Simulation summary

TaVNb₂O₁₀ (Cm, no. 8); r²SCAN (remark: doubtful); average electron effective mass: 0.64 m0
RbInTe₂ (I4/mcm, no. 140); LDA; average electron effective mass: 0.27 m0
Ga₅NP₃As (Imm2, no. 44); r2SCAN+D3(BJ); average electron effective mass: 0.13 m0
CdZnTe₂ (P3m1, no. 156), -0.75% biaxial strain in the (0001) plane; GGA-PBE; average electron effective mass: 0.07 m0
Pb₂SnTiO₆ (Fm-3m, no. 225); GGA-PBEsol; average electron effective mass: 0.28 m0
Sn₂AlTaO₆ (P4/mmm, no. 123); mBJ (remark: doubtful); average electron effective mass: 0.50 m0
In₂SeS (P-6m2, no. 187); r2SCAN+D3(BJ); average electron effective mass: 0.14 m0
Ga₂Al₂AsP₃ (Fmm2, no. 42), +1% uniaxial strain along [010]; GGA-PBE; average electron effective mass: 0.18 m0
NaLiO (P6₃/mmc, no. 194); optB88-vdW; average electron effective mass: 0.40 m0
Sr₂TiSnO₆ (I4/m, no. 87), -4.5% biaxial strain in the (100) plane, other dimensions held; optB88-vdW (remark: doubtful); average electron effective mass: 0.75 m0
HZO (HfZrO₄) (Pc, no. 7), +1.5% biaxial strain in the (100) plane, other dimensions held; GGA-PBE; average electron effective mass: 2.30 m0
cubic PbTiO3 (Pm-3m); LDA (remark: doubtful); average electron effective mass: 0.66 m0
Lu₂Ge₂O₅ (P-3m1, no. 164), at 8 GPa; GGA-PBEsol; average electron effective mass: 0.31 m0
Al₅PAs₂Sb₂ (Cm, no. 8), +2.4% uniaxial strain along [001]; PBE+D3(BJ) (remark: doubtful); average electron effective mass: 0.36 m0
PbCdSe₂ (P3m1, no. 156); GLLB-SC; average electron effective mass: 0.39 m0
marcasite-type osmium diphosphide; GGA-PBE; average electron effective mass: 0.81 m0